The arsenic-sulfur pair (AsSi–SC) in 4H-carborundum [P6_3mc, no. 186] (charge-state-specific ground-state geometry) was studied in HSE06 (remark: the pair may not be bound; not checked against measurements), where its transition level above the valence band top at a hydrostatic volume change of -1.5% (+2/+1) equals 1.450 eV, its transition level above the valence band top at a hydrostatic volume change of +1.5% (+2/+1) equals 1.395 eV, its transition level above the valence band top at -2% biaxial strain in the (001) plane (+2/+1) equals 1.342 eV, its transition level above the valence band top at +2% biaxial strain in the (001) plane (+2/+1) equals 1.312 eV, its transition level above the valence band top at -1% strain under uniaxial stress along [100] in the most favourable orientation (+2/+1) equals 1.356 eV and its transition level above the valence band top at +1% strain under uniaxial stress along [100] in the most favourable orientation (+2/+1) equals 1.383 eV.